| formula | system | method | remark | adsorption energy (negative if bound) [eV] |
|---|---|---|---|---|
| GaCl3 on an a-SiO2 surface with an OH density of 4.1 nm⁻² | molecular adsorption, coverage 0.69 nm⁻² | HSE06-D3//r2SCAN+rVV10 | the same calculation in r2SCAN+rVV10 missed its lab check; one small patch, and a learned potential made the glass; counts from the monomer, though the vapour can be largely dimers; the surface is metastable, as it has a lower form | -1.35 |